Calculated properties

Task: estimate the ωB97X-D3(BJ) result for the gas-phase reaction of Ir(hfac)(CO)2 with SiH4 to give IrH(SiH3)(hfac)(CO)2 (hfac: hexafluoroacetylacetonate).
Answer: product Si-H distance for the bond that was broken 2.65 Å, Mayer bond order of the broken Si-H bond in the product 0.07, length of the newly formed Ir–Si bond in the product 2.36 Å, Mayer bond order of the product's new iridium–silicon bond 0.94, length of the newly formed Ir–H bond in the product 1.61 Å and Mayer bond order of the product's new iridium–hydrogen bond 0.82

Q: What does r²SCAN give for a Ga atom (bonded to 4 O; 2.57 Å from the defect) at interstitial H (charge -1; as a hydroxyl; nearest metals Ga at 2.6 Å, In at 2.7 Å, Ga at 2.8 Å, Ga at 2.9 Å and Ga at 3.2 Å) in amorphous indium gallium oxide with an atomic In:Ga ratio of 1:5 (remark: such values missed their lab check; a learned potential made the glass; metals trap two of the electrons, and in HSE06 such forms are almost never as stable as charge +1; includes a lasting rearrangement of the glass)?
A: The ⁷¹Ga quadrupolar coupling constant C_Q is -12.9 MHz and the EFG tensor asymmetry is 0.75.

Task: estimate the harmonic transition-state theory on RPBE//rev-vdW-DF2 result for the reaction SiH2Cl2* → SiHCl2* + H* on Si-terminated IrSi(011) (axes b < a < c) precovered with 4.4 PF3 per nm² (1.57 nm² of surface per periodic cell) (remark: the reactant is unbound in this method, so this means little).
Answer: log10 of the forward rate coefficient in s⁻¹ at 200 °C -5.5, log10 of the forward rate coefficient in s⁻¹ at 300 °C -2.6 and log10 of the forward rate coefficient in s⁻¹ at 400 °C -0.6

Q: What does rev-vdW-DF2 give for an ordered monolayer of the alkyne C20H38 (Si-H* + R-C≡CH → Si-CH=CHR*, R = octadecyl) on H–Si(110) (one H on each surface Si) (remark: not checked against measurements; a small difference, which magnifies errors)?
A: The differential reaction energy per molecule from 3.19 to 4.79 molecules/nm² (negative = favorable) is -3.3 eV.

Q: What does rev-vdW-DF2//r2SCAN+rVV10 give for the reaction Ag* + Cl* + C2H6(g) → Ag(C2H5)* + HCl(g) at a top Ag atom (originally bonded to 4 Cl) on AgCl(100) (1.81 nm² cell) (remark: not checked against measurements; a state may be metastable; the whole slab distorted, so it may not be the real surface)?
A: The ΔE_uptake of the ligand is 1.64 eV.

Task: estimate the HSE06 result for a Gd_Ta center in ferroelectric TaLiO3 in R3c.
Answer: lowest stable charge state -2 e

Task: estimate the PBEsol result for the band of the Si-O stretch of OH bonded to Si (mixed with the motion of the slab's own bonds; the highest in wavenumber of 3 such; one mode per cell) at the reacting site after the step O-H* + HfCl4 → O-HfCl3* + HCl on α-quartz SiO2(10-10) with 7.6 vicinal silanols per nm² (1.3 nm² cell) (remark: not checked against measurements; the product may have lower forms; rough, from few k-points).
Answer: sum of the two in-plane components of the infrared intensity per cell 370 km/mol

Task: estimate the RPBE-D3//r2SCAN+rVV10 result for HfCp(NMe2)3 adsorbed on GaN(0001), with NH2 on three in four of the top Ga atoms and NH3 on the rest (undissociated, 0.95 molecules/nm²) (remark: not checked against measurements; the slab has an unscreened polarization field).
Answer: electronic adsorption energy ΔE_ads, exothermic negative -0.74 eV

Q: What does RPBE//rev-vdW-DF2 give for the reaction 3/2 [Cu(iPr-amd)]2(g) + 4 Al(CH3)3(g) → Cu3Al(s) + 3 Al(iPr-amd)(CH3)2(g) + 3 C2H4(g) + 3 H2(g) (iPr-amd: N,N'-diisopropylacetamidinate) (remark: this method missed its lab check, putting depositions too far uphill)?
A: The ZPE-uncorrected reaction energy (electronic energies only) is -3.37 eV, the Δ_rG at 200 °C, p_i = 1 bar for every gas is -5.38 eV, the Δ_rG at 300 °C, p_i = 1 bar for every gas is -5.72 eV and the Δ_rG at 400 °C, p_i = 1 bar for every gas is -6.05 eV.

Q: What does PBEsol on rescaled r2SCAN geometries give for a Cl_i center in AlTi2C in P6_3/mmc (Cl absorbed from Cl2 gas into its preferred site, coordinated to 2 Ti and 3 Al) (remark: not checked against measurements)?
A: The solution energy without ZPE correction is 0.58 eV and the solution energy with zero-point vibrational energy (ZPVE) evaluated at the r2SCAN level is 0.62 eV.

Q: What does PBEsol give for W occupying Si sites at the coincidence-lattice interface of tetragonal MoSi2(110) against Ti-terminated TiN(111) (solute coverage 1 atom per 0.71 nm², 4:9 coincidence cell, 0.1° rotation, TiN strained 0.9% and 0.6%) (remark: the same calculation in r2SCAN missed its lab check; an idealized interface, with no sites tried inside the TiN; the conductor would break within itself first)?
A: The effect of solute on work of separation, per solute atom, Rice-Wang (positive = cohesion-enhancing, negative = embrittling), TiN-side fracture surface carrying the solute is 2.70 eV.

Task: estimate the LAK with a full core hole on r2SCAN geometries result for an O atom (neighbours Zn at 2.01 Å (which has 4 O), Zn at 2.04 Å (5 O), In at 2.12 Å (5 O), In at 2.15 Å (5 O); 2.12 Å from the defect) at an O vacancy (charge +2; the missing O was bonded to 1 In, 1 Ga and 2 Zn; nearest metals Zn at 1.8 Å, In at 2.1 Å, Zn at 2.5 Å, Ga at 2.7 Å and Zn at 3.1 Å) in In-Ga-Zn oxide (amorphous, 2:1:3 metal atomic ratio) (remark: such values missed their lab check; a learned potential made the glass; includes a lasting rearrangement of the glass).
Answer: ΔE_onset (O K-edge XAS, relative to the same atom without the defect) 0.13 eV and O K-edge XAS centroid shift vs. the same atom in the defect-free structure 0.57 eV

Task: estimate the r²SCAN result for a complex of one oxygen vacancy and 2 fluorine atoms near the interface of GeO2 on Ge(001) (0.4 Å into the a-GeO2 from interface 1) (remark: one site in one model; shallow levels aren't counted).
Answer: stable charge state throughout the Ge band gap 0.00 e

Q: What does HSE06 ΔSCF on r2SCAN+rVV10 geometries give for an F atom (in F5Mo; bonded to Mo, and to Y of the surface) of reacted MoF6 (split into F5Mo (on O and Y) and F (on Y)) on Y2O3(111) (bixbyite, clean surface) (0.52 nm⁻² coverage) (remark: its lab check passed, but had no case like this; other products may be lower; less sure, as electrons probably drifted into a level that the hole pulls down)?
A: The F 1s core-level binding energy (CLBE, from the surface's pre-adsorption vacuum level, aligned to one measured peak) is 690.45 eV.

Task: estimate the harmonic transition-state theory on optB88-vdW//rev-vdW-DF2 result for the elementary step Al(CH3)3* → Al(CH3)2* + CH3* on RhAl(110) (Al/Rh termination) precovered with 5.9 Cl per nm² (1.01 nm² of surface per periodic cell) (remark: the same calculation in rev-vdW-DF2 missed its lab check on clean surfaces' barriers; the layer rearranges into a higher form than its reference, and a lower one may exist).
Answer: log10 of the forward rate coefficient in s⁻¹ at 200 °C 12.2, log10 of the forward rate coefficient in s⁻¹ at 300 °C 12.4, log10 of the forward rate coefficient in s⁻¹ at 400 °C 12.6, log10 of the backward rate constant in site⁻¹ s⁻¹ at 300 °C and unit coverages 8.2 and decadic logarithm of the reactive sticking coefficient at 300 °C in the absence of blocking by the layer -0.8

Q: What does RPBE//r2SCAN+rVV10 give for the removal of one surface atom as TiO2(g) on reconstructed C54 TiSi2(001) slab with 3.8 O per nm² adsorbed (simulation cell with a 1.57 nm² cross-section parallel to the surface) (remark: not checked against measurements; a rebuilt layer, which a real surface needn't reach; an upper bound)?
A: The E_rem, lowest value among the sites found, any ligands sourced from the surface is 5.03 eV.

Q: What does r2SCAN+rVV10 give for one F atom on a free-standing trigonal prismatic (1H) WSe2 monolayer with one top-plane Se atom removed (TS geometry for crossing the membrane) (remark: bonds of the sheet break open; within the noise)?
A: The guest harmonic frequency ω (mode 3 in descending order, sheet held stationary) is 77 cm⁻¹.

Task: estimate the HSE06 result for Cl on Se's site in free-standing monolayer WSe2 (2H) under 2% biaxial compression (remark: such sites, shapes and spins missed their lab check).
Answer: μ_spin, net, at charge -1 0.0 μ_B, nearest-neighbor distance of the Cl atom (to W) in the -1 charge state 2.56 Å and Bader charge of the Cl atom in charge state -1 -0.58 e

Q: What does optB88-vdW//rev-vdW-DF2 give for BH2 on Me-amd-precovered Ru(0001) (3.1 Me-amd/nm²) (1.59 nm² cell, Me-amd: N,N'-dimethylacetamidinate) (remark: the same calculation in rev-vdW-DF2 missed its lab check on clean surfaces; the clean surface's cell may differ in width)?
A: The change in adsorption energy relative to the clean surface (positive = weaker binding) is 0.19 eV.

Q: What does HSE06 ΔSCF on r2SCAN+rVV10 geometries give for a surface Al atom (bonded to 3 N, and to F of the adsorbate; 0.1 Å above the adsorbate-free surface's top heavy atom) beside reacted hexafluoroacetylacetone (enol) (split into C5H2F5O2 (on Al and N) and F (on Al)) on clean AlN(10-10) surface (1.08 nm⁻² coverage) (remark: its lab check passed, but had no case like this; other products may be lower)?
A: The Al 2p3/2 core-level shift with respect to the substrate line is -0.05 eV.

Q: What does B2GP-PLYP-D3(BJ)//ωB97X-D3(BJ) give for the gas-phase dissociation Ti(NHMe)(NMe2)3 → Ti(NHMe)(NMe2)2 + NMe2 (remark: not checked against measurements)?
A: The BDE(0 K) is 3.59 eV.

Task: estimate the r2SCAN on HSE06 geometries result for the vanadium interstitial in zinc-blende Si0.5Ge0.5 (an ordered alloy, charge 0, spin 1/2, about C3v symmetry, nucleus: Si with 4 Ge at 2.40 Å, 9.93 Å from the atom with the most spin, mean of 3 alike) (remark: the ground state is unsure).
Answer: spin density integrated over the atom's Voronoi cell 0.000 electrons

Task: estimate the RPBE result for diffusion of B on interstitial sites along the (110) twin boundary in NiSi of MnP type (remark: not checked against measurements; the defect's lowest form includes an antisite, and might come apart; some host atoms leave their sites in the lowest form).
Answer: point-defect segregation energy from bulk NiSi (negative if exothermic) -0.42 eV

Q: What does r2SCAN+rVV10 give for O at an interstitial site near the interface between the WS2 monolayer and its amorphous HfO2 overlayer (0.3 Å into the monolayer WS2 from interface 1, bonded to 3 Hf at charge +1, bonded to 3 Hf at charge -2) (remark: one site in one model; includes a wider rearrangement of the stack; the defect moves or rebonds away from this site; not converged with the cell's size; its depth differs with its charge; the same calculation in HSE06 missed its lab check)?
A: The (0/-2) charge transition level above the VBM of monolayer WS2 is 0.94 eV.